formula & space group & system & theory & mean atomic volume [Å³/atom] \\
\hline
ScPd$_{5}$As & P4/mmm, #123 & - & HSE12s+SOC & 15.9 \\
In2TeS4 & C2/m & -0.75% biaxial strain in the (001) plane & r²SCAN+D3(BJ) & 25.8 \\